Calculated properties

[AM05] (1 1 0)-oriented tetragonal ordered Hf0.2Ti0.8N surface (#139), 6.4 Å thick film: work function φ = 2.54 eV
[DFT (PBEsol)] (1 0 0)-oriented monoclinic intermetallic Au8Ga3Sn2 surface (#12), 6.7 Å thick film: work function φ = 4.57 eV
[DFT (PBEsol)] (11-20)-oriented rhombohedral intermetallic Ru3Ir3Co surface (#160), 5.3 Å thick film: work function φ = 4.84 eV
[HISS+SOC] (0 1 0)-oriented orthorhombic intermetallic Ta3Al surface (#63), 14.2 Å thick film: work function φ = 4.55 eV
[r2SCAN meta-GGA] intermetallic Fe4Zn3, film, in (001) orientation,, slab thickness ca. 10 Å, Miller indices {100} in the underlying cubic lattice, Hg substitution at the outermost Zn positions: work function φ = 4.28 eV
[optB88-vdW] (1 1 0)-oriented tetragonal intermetallic Ti3Fe2Ga surface (#123), 8.2 Å thick film: work function φ = 4.06 eV
[r2SCAN meta-GGA] (0 1 0)-oriented monoclinic intermetallic Ca2Cu2Sn surface (#15), 8.4 Å thick film: work function φ = 3.17 eV
[DFT (PBEsol)] orthorhombic tungsten nickel boride (W2NiB2) (#71), (0 1 0)-oriented surface, 6.8 Å thick film: work function φ = 5.15 eV
[r2SCAN meta-GGA] clinocervantite (antimony tetroxide), (0 0 1)-oriented surface, 6.5 Å thick film: work function φ = 5.10 eV
[WC] (0 0 1)-oriented orthorhombic intermetallic MoCo2 surface (#63), 10.2 Å thick film: work function φ = 4.67 eV
[BLYP] tetragonal yttrium iridium silicide (YIrSi3) (#107), (1 0 0)-oriented surface, 8.3 Å thick film: work function φ = 3.90 eV
[DFT (PBEsol)] AuSn (Pnma), (100) surface, 8.7 Å film: work function φ = 4.35 eV
[HSE06 hybrid DFT] PdNiCuIn2 (P3m1), (11-20) surface, 8.6 Å film: work function φ = 4.33 eV
[r2SCAN meta-GGA] TaCo3 (P63/mmc), (0001) surface, 6.2 Å film: work function φ = 4.84 eV
[r2SCAN meta-GGA] (1 0 0)-oriented tetragonal intermetallic Ca2Mg5Y surface (#139), 5.3 Å thick film: work function φ = 3.26 eV
[HSE06 hybrid DFT] CaFePN (P4/nmm), (100) surface, 7.3 Å film (remark: doubtful): work function φ = 3.07 eV